AlN, Y incorporated on the Al sublattice, charge +1, spin 1/2, about Cs symmetry, nucleus: Al with 4 N at 1.87 to 1.90 Å, 4.53 Å from the atom with the most spin, mean of 2 alike / PBEsol on HSE06 geometries / quadrupole coupling eQVzz/h of ²⁷Al: -2.40 MHz / net spin on the atom (in its Voronoi cell): 0.005 electrons